According to B1WC, BeCu₂ZrS₄ (space group P1, no. 1) (remark: doubtful: it includes the strain energy of another functional's geometry) has an energy relative to the ordered I-42m structure of -32.48 meV atom⁻¹.
According to PBEsol+D3(BJ), BeCu₂PbSe₄ (space group C2, no. 5) (remark: doubtful: it includes the strain energy of another functional's geometry) has an energy relative to the ordered I-42m structure of 4.826 meV atom⁻¹.
According to PET-OMAD-S (machine-learned potential), In₄PAsSb₂ (space group C2, no. 5) has an energy relative to the ordered I-42m structure of -14.71 meV atom⁻¹.
According to TPSS, Mg₂AgAlS₄ (space group Ama2, no. 40) (remark: doubtful: it includes the strain energy of another functional's geometry) has an energy relative to the ordered I-42m structure of 36.54 meV atom⁻¹.